Within binary-encounter-Bethe (BEB) theory on G0W0 levels//ωB97X-D3(BJ), gaseous ZrEtCl3 (name: trichloro(ethyl)zirconium) (remark: not checked against measurements) is found to have an electron-impact total ionization cross section (TICS) at 12 eV of 0.265 Å², an electron-impact total ionization cross section (TICS) at 15 eV of 2.82 Å², an electron-impact total ionization cross section (TICS) at 20 eV of 7.92 Å², an electron-impact total ionization cross section (TICS) at 30 eV of 14.6 Å², an electron-impact total ionization cross section (TICS) at 50 eV of 19.6 Å² and an electron-impact total ionization cross section (TICS) at 70 eV of 20.5 Å².
Within binary-encounter-Bethe (BEB) theory on G0W0 levels//ωB97X-D3(BJ), gaseous Zr(OH)4 (name: tetrahydroxozirconium) (remark: not checked against measurements) is found to have an electron-impact total ionization cross section (TICS) at 12 eV of 0.198 Å², an electron-impact total ionization cross section (TICS) at 15 eV of 1.68 Å², an electron-impact total ionization cross section (TICS) at 20 eV of 4.31 Å², an electron-impact total ionization cross section (TICS) at 30 eV of 8.03 Å², an electron-impact total ionization cross section (TICS) at 50 eV of 11.6 Å² and an electron-impact total ionization cross section (TICS) at 70 eV of 12.8 Å².
Within binary-encounter-Bethe (BEB) theory on G0W0 levels//ωB97X-D3(BJ), gaseous Si(OMe)3(O2CH) (name: (formato)trimethoxysilane) (remark: not checked against measurements) is found to have an electron-impact total ionization cross section (TICS) at 12 eV of 0.183 Å², an electron-impact total ionization cross section (TICS) at 15 eV of 1.71 Å², an electron-impact total ionization cross section (TICS) at 20 eV of 5.77 Å², an electron-impact total ionization cross section (TICS) at 30 eV of 12.7 Å², an electron-impact total ionization cross section (TICS) at 50 eV of 19.2 Å² and an electron-impact total ionization cross section (TICS) at 70 eV of 21.2 Å².
Within binary-encounter-Bethe (BEB) theory on Hartree-Fock orbitals with an ωB97M-V threshold, gaseous NHEt (name: ethylaminyl radical) (remark: not checked against measurements; its ionization threshold is unsure) is found to have an electron-impact total ionization cross section (TICS) at 12 eV of 0.130 Å².
Within binary-encounter-Bethe (BEB) theory on G0W0 levels//ωB97X-D3(BJ), gaseous GeH3Et (name: ethylgermane) (remark: not checked against measurements) is found to have an electron-impact total ionization cross section (TICS) at 12 eV of 0.160 Å², an electron-impact total ionization cross section (TICS) at 15 eV of 1.52 Å², an electron-impact total ionization cross section (TICS) at 20 eV of 4.21 Å², an electron-impact total ionization cross section (TICS) at 30 eV of 7.93 Å², an electron-impact total ionization cross section (TICS) at 50 eV of 10.5 Å² and an electron-impact total ionization cross section (TICS) at 70 eV of 10.8 Å².
Within binary-encounter-Bethe (BEB) theory on G0W0 levels//ωB97X-D3(BJ), gaseous GeH2MeCl (name: chloro(methyl)germane) (remark: not checked against measurements) is found to have an electron-impact total ionization cross section (TICS) at 12 eV of 0.187 Å², an electron-impact total ionization cross section (TICS) at 15 eV of 1.50 Å², an electron-impact total ionization cross section (TICS) at 20 eV of 4.28 Å², an electron-impact total ionization cross section (TICS) at 30 eV of 7.98 Å², an electron-impact total ionization cross section (TICS) at 50 eV of 10.6 Å² and an electron-impact total ionization cross section (TICS) at 70 eV of 10.9 Å².
Within binary-encounter-Bethe (BEB) theory on G0W0 levels//ωB97X-D3(BJ), gaseous ScH3 (name: scandium trihydride) (remark: not checked against measurements) is found to have an electron-impact total ionization cross section (TICS) at 12 eV of 0.648 Å², an electron-impact total ionization cross section (TICS) at 15 eV of 1.91 Å², an electron-impact total ionization cross section (TICS) at 20 eV of 3.46 Å², an electron-impact total ionization cross section (TICS) at 30 eV of 5.02 Å², an electron-impact total ionization cross section (TICS) at 50 eV of 5.82 Å² and an electron-impact total ionization cross section (TICS) at 70 eV of 5.82 Å².
Within binary-encounter-Bethe (BEB) theory on G0W0 levels//ωB97X-D3(BJ), gaseous CH2Cl2 (name: dichloromethane) (remark: not checked against measurements) is found to have an electron-impact total ionization cross section (TICS) at 12 eV of 0.0766 Å², an electron-impact total ionization cross section (TICS) at 15 eV of 1.21 Å², an electron-impact total ionization cross section (TICS) at 20 eV of 3.40 Å², an electron-impact total ionization cross section (TICS) at 30 eV of 6.53 Å², an electron-impact total ionization cross section (TICS) at 50 eV of 9.06 Å² and an electron-impact total ionization cross section (TICS) at 70 eV of 9.50 Å².
gaseous TaF5(NMe3) (name: pentafluoro(trimethylamine)tantalum) was studied in binary-encounter-Bethe (BEB) theory on G0W0 levels//ωB97X-D3(BJ) (remark: not checked against measurements), where its electron-impact total ionization cross section (TICS) at 12 eV equals 0.0139 Å², its electron-impact total ionization cross section (TICS) at 15 eV equals 0.466 Å², its electron-impact total ionization cross section (TICS) at 20 eV equals 3.93 Å², its electron-impact total ionization cross section (TICS) at 30 eV equals 10.3 Å², its electron-impact total ionization cross section (TICS) at 50 eV equals 16.8 Å² and its electron-impact total ionization cross section (TICS) at 70 eV equals 19.2 Å².
gaseous LaCl3(SMe2) (name: trichloro(dimethyl sulfide)lanthanum) was studied in binary-encounter-Bethe (BEB) theory on G0W0 levels//ωB97X-D3(BJ) (remark: not checked against measurements), where its electron-impact total ionization cross section (TICS) at 12 eV equals 0.960 Å², its electron-impact total ionization cross section (TICS) at 15 eV equals 4.80 Å², its electron-impact total ionization cross section (TICS) at 20 eV equals 10.9 Å², its electron-impact total ionization cross section (TICS) at 30 eV equals 18.9 Å², its electron-impact total ionization cross section (TICS) at 50 eV equals 25.1 Å² and its electron-impact total ionization cross section (TICS) at 70 eV equals 26.0 Å².
gaseous SiHF2Br (name: bromodifluorosilane) was studied in binary-encounter-Bethe (BEB) theory on G0W0 levels//ωB97X-D3(BJ) (remark: not checked against measurements), where its electron-impact total ionization cross section (TICS) at 12 eV equals 0.0326 Å², its electron-impact total ionization cross section (TICS) at 15 eV equals 0.812 Å², its electron-impact total ionization cross section (TICS) at 20 eV equals 2.53 Å², its electron-impact total ionization cross section (TICS) at 30 eV equals 5.41 Å², its electron-impact total ionization cross section (TICS) at 50 eV equals 7.95 Å² and its electron-impact total ionization cross section (TICS) at 70 eV equals 8.66 Å².
Within binary-encounter-Bethe (BEB) theory on G0W0 levels//ωB97X-D3(BJ), gaseous GaMe2(CF3) (name: dimethyl(trifluoromethyl)gallium) (remark: not checked against measurements) is found to have an electron-impact total ionization cross section (TICS) at 12 eV of 0.229 Å², an electron-impact total ionization cross section (TICS) at 15 eV of 0.928 Å², an electron-impact total ionization cross section (TICS) at 20 eV of 3.58 Å², an electron-impact total ionization cross section (TICS) at 30 eV of 8.05 Å², an electron-impact total ionization cross section (TICS) at 50 eV of 12.4 Å² and an electron-impact total ionization cross section (TICS) at 70 eV of 13.8 Å².